First-principles data

r2SCAN+rVV10 gives the reaction Hf(NMe2)4 → C8H23HfN4* + H* (by C-H scission; Hf(NMe2)4 = tetrakis(dimethylamido)hafnium) at a full inhibitor layer of aniline (bound by aniline → C6H6N* + H*; 3.6 per nm²), less one molecule per cell, on bare CoSi2(111), ending in a Si-Co-Si trilayer (1.10 nm² cell) (remark: an unconfirmed saddle) an atoms-in-molecules (AIM) charge of the reacting Si atom at the transition state of 0.51 e, an atoms-in-molecules (AIM) charge of the reacting C atom at the transition state of 0.55 e and an atoms-in-molecules (AIM) charge of the reacting H atom at the transition state of -0.14 e. r2SCAN+rVV10 gives the reaction [C6H5O]* + MoO2Cl2 → Cl* + [C6H5O]MoO2Cl at a full inhibitor layer of phenol (bound by phenol + OH* → C6H5O* + H2O; 4.1 per nm²) on a-SiO2 with a surface OH coverage of 4.1 per nm² (1.45 nm² cell) (remark: one patch of a glass that a learned potential made; the slab has a lower form) an atoms-in-molecules (AIM) charge of the reacting Si atom at the transition state of 3.28 e, an atoms-in-molecules (AIM) charge of the reacting O atom at the transition state of -1.22 e, an atoms-in-molecules (AIM) charge of the reacting Mo atom at the transition state of 2.53 e and an atoms-in-molecules (AIM) charge of the reacting Cl atom at the transition state of -0.71 e.